Within AM05, Al1 Fe1 Ge1 (I4mm) (remark: doubtful: it includes the strain energy of another functional's geometry) is found to have an energy difference ΔE with respect to the P4/nmm phase of 53.57 meV per atom.